Computed values

PBEsol on rescaled r²SCAN geometries run on nickel monosilicide in Pnma, unsupported (001) film with a thickness of 0.84 nm, made, 12 atomic layers, Si termination top and bottom, bulk-truncated d12(Si–Ni) = 0.59 Å, ordered Cl adatoms (5.9 nm⁻²) on the top face only, 300 K, I ∥ [100] (remark: not checked against measurements) finished: width-normalized ballistic conductance = 4.40 G₀/nm, Sharvin conductance per unit area = 0.409 ×10¹⁵ S/m², Sharvin conductance per unit area relative to the bulk value = 0.626, σ/σ_bulk (same constant τ) = 0.315
PBEsol on rescaled r²SCAN geometries run on titanium disilicide in Fddd, unsupported (111) film with a thickness of 0.87 nm, made, 14-atomic-layer slab, Si termination on both sides, each truncated 0.28 Å above the underlying Si layer, current in the [10-1] direction at 300 K, axes chosen so that a < b < c (remark: not checked against measurements; partly reconstructed from the ideal cut) finished: ballistic conductance per width G/W at -0.2 eV relative to the Fermi level = 5.02 G₀/nm, ballistic conductance per width G/W at -0.1 eV relative to the Fermi level = 4.46 G₀/nm, ballistic conductance per width G/W at +0.1 eV relative to the Fermi level = 4.31 G₀/nm, ballistic conductance per width G/W at +0.2 eV relative to the Fermi level = 4.07 G₀/nm
PBEsol on rescaled r²SCAN geometries run on nickel disilicide in Fm-3m, unsupported (111) film with a thickness of 0.31 nm, made, 3 atomic planes, Si termination top and bottom, bulk-truncated d12(Si–Ni) = 0.78 Å, 300 K, I ∥ [10-1] (remark: not checked against measurements) finished: ballistic conductance per width G/W at -0.2 eV relative to the Fermi level = 3.01 G₀/nm, ballistic conductance per width G/W at -0.1 eV relative to the Fermi level = 3.74 G₀/nm, ballistic conductance per width G/W at +0.1 eV relative to the Fermi level = 4.38 G₀/nm, ballistic conductance per width G/W at +0.2 eV relative to the Fermi level = 4.51 G₀/nm
RPBE on rescaled r²SCAN geometries run on Mo₃Al in Pm-3n, unsupported (100) film with a thickness of 0.93 nm, made, 7-atomic-layer film at 300 K, mixed Al–Mo termination at each surface, current flow along the less conducting <100> direction in the film plane (remark: not checked against measurements) finished: width-normalized ballistic conductance = 7.63 G₀/nm, Sharvin conductance per unit area = 0.632 ×10¹⁵ S/m², Sharvin conductance per unit area relative to the bulk value = 1.12, σ/σ_bulk (same constant τ) = 0.868
PBEsol + non-self-consistent spin-orbit coupling on rescaled r²SCAN geometries run on gold in Fm-3m, unsupported (111) film with a thickness of 0.24 nm, made, thickness 1 ML, temperature 300 K, current direction [10-1] (remark: not checked against measurements) finished: ballistic conductance per width G/W at -0.2 eV relative to the Fermi level = 3.02 G₀/nm, ballistic conductance per width G/W at -0.1 eV relative to the Fermi level = 3.15 G₀/nm, ballistic conductance per width G/W at +0.1 eV relative to the Fermi level = 3.23 G₀/nm, ballistic conductance per width G/W at +0.2 eV relative to the Fermi level = 3.27 G₀/nm
r2SCAN run on elemental ruthenium in P6₃/mmc, unsupported (0001) film with a thickness of 1.71 nm, made, 8-atomic-layer slab, ordered N adsorption on the top side at a coverage of 7.9 × 10¹⁴ atoms/cm², conduction along [11-20] at 300 K (remark: not checked against measurements) finished: ballistic conductance per width G/W at -0.2 eV relative to the Fermi level = 26.0 G₀/nm, ballistic conductance per width G/W at -0.1 eV relative to the Fermi level = 26.1 G₀/nm, ballistic conductance per width G/W at +0.1 eV relative to the Fermi level = 27.0 G₀/nm, ballistic conductance per width G/W at +0.2 eV relative to the Fermi level = 29.2 G₀/nm
RPBE on rescaled r²SCAN geometries run on Rh in Fm-3m, free-standing 0.66 nm thick (111) film, 3 atomic layers, 300 K, current along [1-21] (remark: not checked against measurements) finished: width-normalized ballistic conductance = 17.0 G₀/nm, Sharvin conductance per unit area = 1.98 ×10¹⁵ S/m², Sharvin conductance per unit area relative to the bulk value = 0.877, σ/σ_bulk (same constant τ) = 0.676
PBEsol on rescaled r²SCAN geometries run on Nb in Im-3m, free-standing 0.5 nm thick (100) film, 3 atomic layers, 300 K, current along [011] (remark: not checked against measurements) finished: width-normalized ballistic conductance = 7.64 G₀/nm, Sharvin conductance per unit area = 1.20 ×10¹⁵ S/m², Sharvin conductance per unit area relative to the bulk value = 0.628, σ/σ_bulk (same constant τ) = 0.552